At the GGA-PBEsol level, MnCrB7C (space group Pm) shows an average Mn-site bond length (12 nearest neighbors) of 2.129 Å. According to MACE-MPA-0 (machine-learned potential), MnCo (space group #166) (+2% uniaxial strain along [11-20]) has an atomic volume of 11 Å³ per atom.